an O vacancy near the interface of amorphous SiO2 on monolayer MoS2, 4.0 Å into the amorphous SiO2 from interface 2, at a site bonded to 2 Si
functional: HISS
remark: one site in one model; shallow levels aren't counted
equilibrium defect charge for any Fermi-level position within the band gap of monolayer MoS2: 0.00 e